gas-phase dissociation ZnMe2(OMe2) → ZnMe(OMe2) + CH3 by PBE0-D3(BJ)//ωB97X-D3(BJ) (remark: not checked against measurements) => bond dissociation energy at 0 K 3.09 eV
gas-phase dissociation GaMe(NCO) → Ga(NCO) + CH3 by CCSD(T)//ωB97X-D3(BJ) (remark: not checked against measurements) => bond dissociation energy at 0 K 0.89 eV
gas-phase dissociation Si(tBu)F3 → Si(tBu)F2 + F by PBE0-D3(BJ)//ωB97X-D3(BJ) (remark: not checked against measurements) => bond dissociation energy at 0 K 6.73 eV
the gas-phase dissociation TeBr2 → TeBr + Br by B2GP-PLYP-D3(BJ)//ωB97X-D3(BJ) (remark: not checked against measurements) => bond dissociation energy at 0 K 2.01 eV
dissociation of gaseous CH$_2$=NH into H$_2$CN and H, parent molecule: methanimine by ωB97M-V//ωB97X-D3(BJ) (remark: not checked against measurements) => bond dissociation energy at 0 K 3.70 eV
gas-phase GeFI$_3$ fragmenting into GeI$_3$ and atomic fluorine by PBE0-D3(BJ)//ωB97X-D3(BJ) (remark: not checked against measurements) => bond dissociation energy at 0 K 4.59 eV
removal of SiCl$_3$ from gaseous In(SiCl$_3$)Cl$_2$ to leave InCl$_2$ by PBE0-D3(BJ)//ωB97X-D3(BJ) (remark: not checked against measurements) => bond dissociation energy at 0 K 2.42 eV
the gas-phase dissociation Se(CF3) → Se + CF3 by r²SCAN-D4//ωB97X-D3(BJ) (remark: not checked against measurements) => bond dissociation energy at 0 K 2.58 eV
the gas-phase dissociation Ta(OEt)3 → Ta(OEt)2 + OEt by B2GP-PLYP-D3(BJ)//ωB97X-D3(BJ) (remark: not checked against measurements; a ground state's spin is unsure; a structure keeps a stray imaginary mode) => bond dissociation energy at 0 K 4.91 eV
gas-phase dissociation ZnMe(CF3) → ZnMe + CF3 by B2GP-PLYP-D3(BJ)//ωB97X-D3(BJ) (remark: not checked against measurements) => bond dissociation energy at 0 K 3.14 eV
gas-phase dissociation TiCpBr2 → TiCpBr + Br by ωB97M-V//ωB97X-D3(BJ) (remark: not checked against measurements) => bond dissociation energy at 0 K 3.58 eV
the gas-phase dissociation MnMe(CO)2 → Mn(CO)2 + CH3 by r²SCAN-D4//ωB97X-D3(BJ) (remark: not checked against measurements) => bond dissociation energy at 0 K 1.56 eV
gas-phase dissociation MgH(NEtMe) → MgH + NEtMe by ωB97M-V//ωB97X-D3(BJ) (remark: not checked against measurements) => bond dissociation energy at 0 K 3.01 eV
gas-phase dissociation HfCp2(OH)2 → HfCp2(OH) + OH by ωB97M-V//ωB97X-D3(BJ) (remark: not checked against measurements) => bond dissociation energy at 0 K 4.85 eV
gas-phase dissociation n-C3F7OCH3 → C2F5 + CH3OCF2, parent molecule: heptafluoropropyl methyl ether by ωB97M-V//ωB97X-D3(BJ) (remark: not checked against measurements) => bond dissociation energy at 0 K 3.98 eV
gas-phase dissociation Ti(vinyl)(OMe)3 → Ti(vinyl)(OMe)2 + OCH3 by B2GP-PLYP-D3(BJ)//ωB97X-D3(BJ) (remark: not checked against measurements) => bond dissociation energy at 0 K 4.43 eV
gas-phase dissociation CuCp(CO) → Cu(CO) + Cp by PBE0-D3(BJ)//ωB97X-D3(BJ) (remark: not checked against measurements) => bond dissociation energy at 0 K 3.68 eV
the gas-phase dissociation Ta(NEtMe) → Ta + NEtMe by r²SCAN-D4//ωB97X-D3(BJ) (remark: not checked against measurements; an atom's spin-orbit lowering may be too small) => bond dissociation energy at 0 K 3.67 eV
removal of OH from gaseous TaCl$_3$(OH) to leave TaCl$_3$ by ωB97M-V//ωB97X-D3(BJ) (remark: not checked against measurements; a ground state's spin is unsure; spin-contaminated) => bond dissociation energy at 0 K 4.81 eV
gas-phase dissociation GeMe2Cl2 → GeMeCl2 + CH3 by B2GP-PLYP-D3(BJ)//ωB97X-D3(BJ) (remark: not checked against measurements) => bond dissociation energy at 0 K 3.35 eV
gas-phase dissociation TeMe → Te + CH3 by B2GP-PLYP-D3(BJ)//ωB97X-D3(BJ) (remark: not checked against measurements) => bond dissociation energy at 0 K 2.19 eV
gas-phase dissociation GaBr3(NCMe) → GaBr2(NCMe) + Br, NCMe: acetonitrile by PBE0-D3(BJ)//ωB97X-D3(BJ) (remark: not checked against measurements) => bond dissociation energy at 0 K 3.73 eV
removal of OH from gaseous WO(OH) to leave WO by CCSD(T)//ωB97X-D3(BJ) (remark: not checked against measurements; a ground state's spin is unsure) => bond dissociation energy at 0 K 4.73 eV
gas-phase dissociation InF3(PMe3) → InF2(PMe3) + F by ωB97M-V//ωB97X-D3(BJ) (remark: not checked against measurements) => bond dissociation energy at 0 K 4.84 eV